First-principles data

OH-terminated α-quartz SiO2(0001) (9.7 geminal silanols/nm²), etch step (*O)SiF3 + HF(g) + NH3(g) → *OH + NH3(g) + SiF4(g) (HF breaking the last Si-O back bond, with NH3 as the proton's relay; once the site has reacted with 1 HF), 1.44 nm² slab cell | ωB97M-V//r2SCAN+rVV10 with a CCSD(T) cluster correction (remark: r2SCAN+rVV10 missed its lab check on barriers; a barrierless path may exist; a lower path may exist) | activation energy from an intermediate: 1.19 eV | E_TS − E_separated reactants: -0.35 eV | backward barrier from the adsorbed product state: 0.91 eV | overall activation energy with desorption included, taken as the largest climb from any state to a later one: 1.31 eV
reactant complex of the gas-phase abstraction Ti(N(CH3)2)2Cl2 + SiH3 → Ti(N(CH3)2)2Cl + SiH3Cl, total electron spin 1/2 | PBE0-D3(BJ)//ωB97X-D3(BJ) (remark: not checked against measurements) | enthalpy relative to the separated reactants at 298 K: -22.6 kJ/mol